1. CeFe2F8 in Cm: hybrid DFT (HSE06) calculated band gap 1.28 eV
2. Bi4Th3 in I-43d, no. 220: r2SCAN+rVV10 bulk over shear modulus 1.87, longitudinal sound speed 3.39 km/s, transverse sound speed 1.90 km/s, mean sound speed 2.11 km/s, Debye temperature 199 K, minimum lattice thermal conductivity 0.40 W/(m K)
3. BaMg12 in I4/mmm: DFT (r2SCAN) volume 25.5 Å³ per atom
4. ZrAg3Br2Cl6 in C2/m, no. 12: r2SCAN+rVV10 reflectance (450 nm) 17 %, reflectance (550 nm) 12 %, reflectance (633 nm) 10 %, reflectance (650 nm) 9 %
5. Ho2CuS2O14Te2 in P-1, no. 2: hybrid DFT (HSE06) (remark: 4f moments left out) sizes of the largest moments within atomic spheres (Cu) 0.76 μB
6. Ru5MnSc6 in Immm, no. 71: DFT (r2SCAN) largest spin moment within a sphere 3.89 μB
7. Bi12O16F5 in P-1, no. 2: DFT (r2SCAN) hole mass (at 2° from a) 10 m_e, hole mass (at 15° from b) 33 m_e
8. Rh5MoTi6 in Cmmm, no. 65: DFT (r2SCAN) mean interband ε2 from 800 to 2500 nm 30
9. ScNiPdAl in F-43m: DFT (r2SCAN) volume 14.8 Å³ per atom
10. Ce2P3N7 in C2/c, no. 15: DFT (r2SCAN) other spins edge below the valence band top 2.14 eV, other spins edge above the conduction band bottom 0.39 eV
11. FeEu2H6 in Fm-3m, no. 225: hybrid DFT (HSE06) calculated band gap 2.17 eV
12. CsK3In2Cl6 in C2/m: r2SCAN+rVV10 electron density of states mass 1.2 m_e, effective density of conduction states at 300 K 3.2e+19 per cm³, distance to the next conduction band 0.02 eV, hole mass 11 m_e, hole density of states mass 12 m_e, effective density of valence states at 300 K 9.8e+20 per cm³
13. CaRhGa in P4/nmm: DFT (r2SCAN) electrons per atom (filled shells, Rh 4d) 8.5, band centre from the Fermi level (filled shells, Rh 4d) -2.53 eV, electrons per atom (filled shells, Ga 4s) 1.4, band centre from the Fermi level (filled shells, Ga 4s) -6.52 eV, electrons per atom (filled shells, Ga 4p) 2.5, band centre from the Fermi level (filled shells, Ga 4p) -2.45 eV
14. TiWO4 in P2/m: r2SCAN+U shifted to the HSE06 gap refractive index at 589 nm (at 37° from a) 2.54, refractive index at 589 nm (at 36° from c) 2.51, refractive index at 589 nm (at 12° from b) 2.77
15. CoZnBaF6 in C2/c, no. 15: r2SCAN+U mean Bader basin volume (Ba) 26.1 Å³, mean Bader basin volume (Zn) 8.6 Å³, mean Bader basin volume (Co) 9.3 Å³, mean Bader basin volume (F) 15.7 Å³
16. ZrSc3 in P63/mmc, no. 194: DFT (r2SCAN) mean Bader basin volume (Sc) 17.5 Å³, mean Bader basin volume (Zr) 44.7 Å³